compound, space group, theory, volume [Å³/atom]
tetragonal CuZn₂BS₄, I4̄2m, HSE06, 17.0